First-principles data

## Si–N bond cleavage by F⁻ in the silicon nitride cluster model Si(NH2)2(OH)-NHSiH3 in aqueous solution, no added explicit waters, c(etchant) = 1 mol dm⁻³, via an associative pathway
LC-ωPBE-D3(BJ)/SMD//B3LYP-D4 results
remark: this method missed its lab check; with so few waters the separated reactants lie too high, so the etchant seems too reactive
Gibbs energy change ΔG for forming the prereaction complex from the separated reactants at 25 °C: -22.7 kJ mol⁻¹
Gibbs free energy of the first transition state (Si-F bond formation) relative to the separated reactants at 25 °C: 16.5 kJ mol⁻¹
G(adduct intermediate) − G(separated reactants) at 25 °C: -16.4 kJ mol⁻¹
G_rel of transition state 2 (H transfer and Si–N bond rupture, 25 °C, zero at the isolated reactants): 60.5 kJ mol⁻¹
product-complex free energy at 25 °C, referenced to the free reactants: -25.0 kJ mol⁻¹

## aqueous cleavage of the Ge-Ge bond of Ge(OH)2-Ge on an edge of a ten-atom cage cut from germanium and capped with H, as on a (100) face (a cluster model of germanium) by OH⁻, with 3 extra explicit water molecules and 1 M etchant, via an associative route
ωB97M-V/C-PCM//B3LYP-D4 results
remark: this method missed its lab check
Gibbs energy change ΔG for forming the prereaction complex from the separated reactants at 25 °C: 5.9 kJ mol⁻¹
Gibbs free energy of the first transition state (Ge-O bond formation) relative to the separated reactants at 25 °C: 36.7 kJ mol⁻¹
Gibbs energy change from the separated reactants to the first intermediate (adduct) at 25 °C: 16.3 kJ mol⁻¹
Gibbs free energy of TS2 (Ge–Ge bond cleavage) relative to the separated reactants at 25 °C: 28.3 kJ mol⁻¹
ΔG of the second intermediate vs. separated reactants (bond broken, new group bound to the center, 25 °C): 13.9 kJ mol⁻¹
Gibbs free energy of TS3 (H transfer) relative to the separated reactants at 25 °C: 65.8 kJ mol⁻¹

## wet-chemical oxidation of the Ge-Ge bond in the germanium model cluster Ge(GeH3)3-GeH3 by aqueous H2O2 containing NH3, microsolvated by 3 additional waters, 1 M etchant with its components preassociated, oxidation in a single step
ωB97M-V/C-PCM//B3LYP-D4 results
remark: this method missed its lab check
Gibbs energy change ΔG for forming the prereaction complex from the separated reactants at 25 °C: 44.8 kJ mol⁻¹
product-complex free energy at 25 °C, referenced to the free reactants: -289.7 kJ mol⁻¹

## the aqueous cleavage of the Si-N bond of SiF3-NHSiH3 (a cluster model of silicon nitride) by HF2⁻, 2 further explicit waters, etchant at 1 mol/L, associative path
ωB97M-V/C-PCM//B3LYP-D4 results
remark: this method missed its lab check
Gibbs energy change ΔG for forming the prereaction complex from the separated reactants at 25 °C: 22.8 kJ mol⁻¹
free energy of TS1 (Si–F formation with H transfer) relative to the isolated reactants at 25 °C: 23.6 kJ mol⁻¹
Gibbs energy change from the separated reactants to the first intermediate (adduct) at 25 °C: -22.1 kJ mol⁻¹
ΔG of the second intermediate vs. separated reactants (adduct, 25 °C): -2.3 kJ mol⁻¹
ΔG(INT3, adduct) vs. separated reactants at 25 °C: -57.9 kJ mol⁻¹
G(TS4) − G(separated reactants) for Si-N cleavage at 25 °C: -31.5 kJ mol⁻¹

## Si-N bond-breaking reaction in wet etching of silicon nitride (modeled as a Si(NHSiH3)(NH2)2-NHSiH3 cluster) by aqueous HF2⁻ with NH4⁺, associative route in 1 M pre-associated etchant with 3 extra explicit solvent waters
ωB97M-V/C-PCM//B3LYP-D4 results
remark: this method missed its lab check
Gibbs energy change ΔG for forming the prereaction complex from the separated reactants at 25 °C: 25.7 kJ mol⁻¹
Gibbs free energy of the first transition state (Si-F bond formation) relative to the separated reactants at 25 °C: 38.3 kJ mol⁻¹
Gibbs energy change from the separated reactants to the first intermediate (adduct) at 25 °C: -28.9 kJ mol⁻¹
Gibbs energy ΔG of transition state 2 (transfer of hydrogen) relative to the infinitely separated reactants at 25 °C: -18.6 kJ mol⁻¹
ΔG of the second intermediate vs. separated reactants (adduct, 25 °C): -21.4 kJ mol⁻¹
G(TS3, Si-F forming) − G(separated reactants) at 25 °C: 14.2 kJ mol⁻¹

## Si(OH)F2–OSiH3 + H2O (aqueous Si–O cleavage, SiO2 cluster model), no added explicit waters, c(etchant) = 1 mol dm⁻³, via an associative pathway
r²SCAN-D4/SMD//B3LYP-D4 results
remark: this method missed its lab check
Gibbs energy change ΔG for forming the prereaction complex from the separated reactants at 25 °C: -1.4 kJ mol⁻¹
Gibbs free energy of the first transition state (Si-O bond formation) relative to the separated reactants at 25 °C: 29.8 kJ mol⁻¹
G(adduct intermediate) − G(separated reactants) at 25 °C: 27.8 kJ mol⁻¹
G_rel of transition state 2 (H transfer and Si–O bond rupture, 25 °C, zero at the isolated reactants): 111.1 kJ mol⁻¹
product-complex free energy at 25 °C, referenced to the free reactants: 17.9 kJ mol⁻¹

## aqueous Si–N cleavage of the Si(OH)2F-NHSiH3 cluster model of SiN_x with water as the reactant and H3PO4 as the promoter, with 3 extra explicit water molecules and 1 M etchant, via an associative route
LC-ωPBE-D3(BJ)/SMD//B3LYP-D4 results
remark: this method missed its lab check
Gibbs energy change ΔG for forming the prereaction complex from the separated reactants at 25 °C: 12.6 kJ mol⁻¹

## cleavage of the Si–N bond of the silicon nitride cluster model SiF3-N(SiH3)2 by HF in aqueous solution, no added explicit waters, c(etchant) = 1 mol dm⁻³, via an associative pathway
ωB97M-V/SMD//B3LYP-D4 results
remark: this method missed its lab check
Gibbs energy change ΔG for forming the prereaction complex from the separated reactants at 25 °C: 24.1 kJ mol⁻¹
free energy of TS1 (Si–F formation with H transfer) relative to the isolated reactants at 25 °C: 96.1 kJ mol⁻¹
G(adduct intermediate) − G(separated reactants) at 25 °C: -23.3 kJ mol⁻¹
Gibbs free energy change ΔG on going from the separated reactants to the second TS (Si–N scission) at 25 °C: -15.9 kJ mol⁻¹
product-complex free energy at 25 °C, referenced to the free reactants: -19.4 kJ mol⁻¹

## aqueous-phase scission of the tungsten–oxygen bond in WO2(OH)-OWO2OH (a molecular model for WO3) by NH3, plus 3 explicit H2O, etchant conc. 1 M, route beginning with attachment of the incoming group to the metal
ωB97M-V/SMD//B3LYP-D4 results
remark: this method missed its lab check; includes the metal's uptake of water; the metal may hold too few waters; forms with a further bridge, which can be much lower, were left out
Gibbs energy change ΔG for forming the prereaction complex from the separated reactants at 25 °C: -69.5 kJ mol⁻¹
Gibbs free energy of the first transition state (W-N bond formation) relative to the separated reactants at 25 °C: -15.9 kJ mol⁻¹
Gibbs free energy change from the separated reactants to the bond-intact intermediate bearing a new non-water ligand on the metal center at 25 °C: -57.5 kJ mol⁻¹
Gibbs free energy change ΔG on going from the separated reactants to the second TS (W–O scission) at 25 °C: -21.1 kJ mol⁻¹
product-complex free energy at 25 °C, referenced to the free reactants: -33.9 kJ mol⁻¹

## NbO(OH)2-NHNbO(OH)2 + H3O⁺ acid hydrolysis reaction (aq, Nb–N cleavage, cluster model of oxidized Nb nitride surface), 3 additional explicit water molecules, 1 M etchant, hydrolysis
ωB97M-V/C-PCM//B3LYP-D4 results
remark: this method missed its lab check; includes the metal's uptake of water; the metal may hold too few waters; forms with a further bridge, which can be much lower, were left out
Gibbs energy change ΔG for forming the prereaction complex from the separated reactants at 25 °C: -102.3 kJ mol⁻¹
G(TS) − ΣG(isolated reactants) for Nb–N bond cleavage at 25 °C: -79.7 kJ mol⁻¹
product-complex free energy at 25 °C, referenced to the free reactants: -148.1 kJ mol⁻¹

## cleavage of the Si-C bond in SiF3-CH2Cl by aqueous HF2⁻, a cluster model for as-deposited and plasma-treated low-k dielectrics, with 3 extra explicit water molecules and 1 M etchant, via an associative route
r²SCAN-D4/SMD//B3LYP-D4 results
remark: this method missed its lab check
Gibbs energy change ΔG for forming the prereaction complex from the separated reactants at 25 °C: 24.6 kJ mol⁻¹
Gibbs energy change from the separated reactants to the first intermediate (adduct) at 25 °C: -19.8 kJ mol⁻¹
Gibbs free energy ΔG at 25 °C of the second transition state, in which the Si–F bond forms and hydrogen is transferred, referenced to infinitely separated reactants: -2.0 kJ mol⁻¹
ΔG of the second intermediate vs. separated reactants (adduct, 25 °C): -17.2 kJ mol⁻¹
Gibbs energy of the third transition state relative to the separated reactants (Si-C breaks and 2 H transfers, 25 °C): 55.6 kJ/mol
product-complex free energy at 25 °C, referenced to the free reactants: -151.2 kJ mol⁻¹

## aqueous cleavage of the Si-H bond of Si(OSiH3)2(SiH3)-H (a cluster model of silicon's native oxide) by acid hydrolysis with H3O⁺, direct reaction in 1 M etchant without forming an adduct, 3 extra explicit solvent waters
r²SCAN-D4/SMD//B3LYP-D4 results
remark: this method missed its lab check; probably too high, as the hydronium must stay beside the bond
Gibbs energy change ΔG for forming the prereaction complex from the separated reactants at 25 °C: 42.0 kJ mol⁻¹
Gibbs energy of the activated complex minus that of the isolated reactants at 25 °C (Si–O formation and Si–H rupture with 3-fold hydrogen transfer): 105.0 kJ mol⁻¹
product-complex free energy at 25 °C, referenced to the free reactants: -49.6 kJ mol⁻¹

## aqueous cleavage of the Si-N bond of Si(SiH3)2(NH2)-NHSiH3 (a cluster model of silicon-rich nitride) by F⁻, with 3 extra explicit water molecules and 1 M etchant, via an associative route
r²SCAN-D4/SMD//B3LYP-D4 results
remark: this method missed its lab check
Gibbs energy change ΔG for forming the prereaction complex from the separated reactants at 25 °C: 20.7 kJ mol⁻¹
Gibbs free energy of the first transition state (Si-F bond formation) relative to the separated reactants at 25 °C: 31.5 kJ mol⁻¹
Gibbs energy change from the separated reactants to the first intermediate (adduct) at 25 °C: 27.5 kJ mol⁻¹
Gibbs energy ΔG of transition state 2 (transfer of hydrogen) relative to the infinitely separated reactants at 25 °C: 58.5 kJ mol⁻¹
ΔG of the second intermediate vs. separated reactants (adduct, 25 °C): 64.0 kJ mol⁻¹
product-complex free energy at 25 °C, referenced to the free reactants: 9.9 kJ mol⁻¹

## aqueous oxidation of the Si-H bond of Si(CH3)3-H (a cluster model of hydrogen-rich SiC or SiCO) by H2O2, +3 explicit H2O, 1 M etchant, 1-step oxidation
PBE0-D3(BJ)/SMD//B3LYP-D4 results
remark: this method missed its lab check
Gibbs energy change ΔG for forming the prereaction complex from the separated reactants at 25 °C: 26.3 kJ mol⁻¹
free energy barrier from the separated reactants at 25 °C for forming Si–O and H–O bonds and breaking Si–H and O–O bonds with transfer of 4 H: 130.1 kJ mol⁻¹
product-complex free energy at 25 °C, referenced to the free reactants: -417.2 kJ mol⁻¹

## HCl-induced Ga–O cleavage of Ga(OH)2(H2O)–OZn(OH)(H2O)2 in the aqueous phase (cluster representing an oxide of In, Ga, Zn or Sn, such as IGZO or ITO), reactants plus 3 explicit H2O, preformed etchant complex conc. 1 M, incoming group attaches to the metal first
LC-ωPBE-D3(BJ)/SMD//B3LYP-D4 results
remark: this method missed its lab check; includes the metal's uptake of water; the metal may hold too few waters; forms with a further bridge, which can be much lower, were left out
Gibbs energy change ΔG for forming the prereaction complex from the separated reactants at 25 °C: -63.0 kJ mol⁻¹
Gibbs free energy of the first transition state (Ga-Cl bond formation) relative to the separated reactants at 25 °C: -36.2 kJ mol⁻¹
Gibbs free energy change from the separated reactants to the bond-intact intermediate bearing a new non-water ligand on the metal center at 25 °C: -45.3 kJ mol⁻¹
product-complex free energy at 25 °C, referenced to the free reactants: -38.2 kJ mol⁻¹

## aqueous cleavage of the Ti-N bond of Ti(OOH)(OH)2-NHTi(OH)3 (a cluster model of titanium nitride in peroxide) by F⁻, plus 3 explicit H2O, etchant conc. 1 M, route beginning with attachment of the incoming group to the metal
ωB97M-V/C-PCM//B3LYP-D4 results
remark: this method missed its lab check; includes the metal's uptake of water; the metal may hold too few waters; forms with a further bridge, which can be much lower, were left out
Gibbs energy change ΔG for forming the prereaction complex from the separated reactants at 25 °C: -7.0 kJ mol⁻¹
Gibbs free energy of the first transition state (Ti-F bond formation) relative to the separated reactants at 25 °C: 8.6 kJ mol⁻¹
Gibbs free energy change from the separated reactants to the bond-intact intermediate bearing a new non-water ligand on the metal center at 25 °C: -47.1 kJ mol⁻¹
Gibbs free energy change ΔG on going from the separated reactants to the second TS (Ti–N scission) at 25 °C: -27.3 kJ mol⁻¹
product-complex free energy at 25 °C, referenced to the free reactants: -125.9 kJ mol⁻¹

## HF-mediated Ge–O bond cleavage in Ge(GeH3)(OH)2–OGeH3 in water, a cluster model of germanium's native oxide, with 3 extra explicit water molecules and 1 M etchant, via an associative route
ωB97M-V/SMD//B3LYP-D4 results
remark: this method missed its lab check
Gibbs energy change ΔG for forming the prereaction complex from the separated reactants at 25 °C: 19.5 kJ mol⁻¹
Gibbs free energy of the first transition state (Ge-F bond formation) relative to the separated reactants at 25 °C: 54.6 kJ mol⁻¹
Gibbs energy change from the separated reactants to the first intermediate (adduct) at 25 °C: 15.8 kJ mol⁻¹
ΔG of the second intermediate vs. separated reactants (adduct, 25 °C): 51.1 kJ mol⁻¹
ΔG(INT3, adduct) vs. separated reactants at 25 °C: 17.3 kJ mol⁻¹
G(TS4) − G(separated reactants) for Ge-O cleavage at 25 °C: 19.5 kJ mol⁻¹

## wet-etch step in which aqueous OH⁻ and N(CH3)4⁺ together break the Si-Ge bond of the SiGe model Si(GeH3)2(OH)-GeH3, associative route in 1 M pre-associated etchant with 3 extra explicit solvent waters
PBE0-D3(BJ)/SMD//B3LYP-D4 results
remark: this method missed its lab check
Gibbs energy change ΔG for forming the prereaction complex from the separated reactants at 25 °C: -23.2 kJ mol⁻¹
Gibbs free energy of the first transition state (Si-O bond formation) relative to the separated reactants at 25 °C: 38.7 kJ mol⁻¹
Gibbs energy change from the separated reactants to the first intermediate (adduct) at 25 °C: 7.4 kJ mol⁻¹
ΔG of the second intermediate vs. separated reactants (bond broken, new group bound to the center, 25 °C): -22.2 kJ mol⁻¹
Gibbs free energy of TS3 (H transfer) relative to the separated reactants at 25 °C: -11.4 kJ mol⁻¹
product-complex free energy at 25 °C, referenced to the free reactants: -72.2 kJ mol⁻¹

## aqueous cleavage of the Si-O bond of Si(OH)3-OB(OH)3⁻ (a cluster model of borosilicate glass) by HF2⁻ with NH4⁺, associative route in 1 M pre-associated etchant with 3 extra explicit solvent waters
PBE0-D3(BJ)/SMD//B3LYP-D4 results
remark: this method missed its lab check
Gibbs energy change ΔG for forming the prereaction complex from the separated reactants at 25 °C: -4.6 kJ mol⁻¹
Gibbs free energy of the first transition state (Si-F bond formation) relative to the separated reactants at 25 °C: 44.8 kJ mol⁻¹
Gibbs energy change from the separated reactants to the first intermediate (adduct) at 25 °C: 30.0 kJ mol⁻¹
Gibbs energy ΔG of transition state 2 (transfer of hydrogen) relative to the infinitely separated reactants at 25 °C: 42.2 kJ mol⁻¹
ΔG of the second intermediate vs. separated reactants (adduct, 25 °C): 19.4 kJ mol⁻¹
product-complex free energy at 25 °C, referenced to the free reactants: -11.6 kJ mol⁻¹

## the aqueous cleavage of the Si-O bond of Si(C(CH3)3)(OH)2-OSiH3 (a cluster model of a low-k film or a silane's monolayer) by HF2⁻, 3 further explicit waters, etchant at 1 mol/L, associative path
ωB97M-V/C-PCM//B3LYP-D4 results
remark: this method missed its lab check
Gibbs energy change ΔG for forming the prereaction complex from the separated reactants at 25 °C: 11.3 kJ mol⁻¹
Gibbs free energy of the first transition state (Si-F bond formation) relative to the separated reactants at 25 °C: 69.9 kJ mol⁻¹
G(adduct intermediate) − G(separated reactants) at 25 °C: 59.0 kJ mol⁻¹
G_rel of transition state 2 (H transfer and Si–O bond rupture, 25 °C, zero at the isolated reactants): 62.9 kJ mol⁻¹
product-complex free energy at 25 °C, referenced to the free reactants: 12.0 kJ mol⁻¹

## aqueous NH3-assisted H2O2 oxidation of the Ge-H bond of Ge(SiH3)3-H, a cluster model for SiGe, microsolvated by 3 additional waters, 1 M etchant with its components preassociated, oxidation in a single step
ωB97M-V/SMD//B3LYP-D4 results
remark: this method missed its lab check
Gibbs energy change ΔG for forming the prereaction complex from the separated reactants at 25 °C: 28.6 kJ mol⁻¹
product-complex free energy at 25 °C, referenced to the free reactants: -321.3 kJ mol⁻¹

## aqueous cleavage of the Ge-Ge bond of Ge(OGeH3)2(GeH3)-GeH3 (a cluster model of germanium under its native oxide) by F⁻, direct reaction in 1 M etchant without forming an adduct, 3 extra explicit solvent waters
ωB97M-V/SMD//B3LYP-D4 results
remark: this method missed its lab check
Gibbs energy change ΔG for forming the prereaction complex from the separated reactants at 25 °C: 35.3 kJ mol⁻¹
free energy of the first intermediate with respect to the isolated reactants, bond cleaved and a new group attached to the central atom, 25 °C: 98.8 kJ mol⁻¹
ΔG of the second intermediate vs. separated reactants (bond broken, new group bound to the center, 25 °C): 108.1 kJ mol⁻¹
Gibbs free energy of TS3 (H transfer) relative to the separated reactants at 25 °C: 117.9 kJ mol⁻¹
product-complex free energy at 25 °C, referenced to the free reactants: 24.3 kJ mol⁻¹

## Si-C cleavage by HF(aq) in Si(OH)3-CH2Si(OH)3 (cluster model for SiC or SiCO), with 3 extra explicit water molecules and 1 M etchant, via an associative route
ωB97M-V/C-PCM//B3LYP-D4 results
remark: this method missed its lab check
Gibbs energy change ΔG for forming the prereaction complex from the separated reactants at 25 °C: 30.7 kJ mol⁻¹
free energy of TS1 (Si–F formation with H transfer) relative to the isolated reactants at 25 °C: 80.0 kJ mol⁻¹
G(adduct intermediate) − G(separated reactants) at 25 °C: 67.7 kJ mol⁻¹
Gibbs free energy of TS2 (Si–C bond cleavage with 3 H transfers) relative to the separated reactants at 25 °C: 149.6 kJ mol⁻¹
product-complex free energy at 25 °C, referenced to the free reactants: -92.0 kJ mol⁻¹

## oxidation by aqueous HO2⁻ of the Si–H bond in silicon modeled as a Si(SiH3)3–H cluster, with 4 extra water molecules treated explicitly, 1 mol L⁻¹ etchant, oxidation via a multistep mechanism
ωB97M-V/C-PCM//B3LYP-D4 results
remark: this method missed its lab check
Gibbs energy change ΔG for forming the prereaction complex from the separated reactants at 25 °C: 25.1 kJ mol⁻¹
Gibbs free energy of the first transition state (Si-O bond formation) relative to the separated reactants at 25 °C: 28.1 kJ mol⁻¹
G(adduct intermediate) − G(separated reactants) at 25 °C: 15.5 kJ mol⁻¹
product-complex free energy at 25 °C, referenced to the free reactants: -407.3 kJ mol⁻¹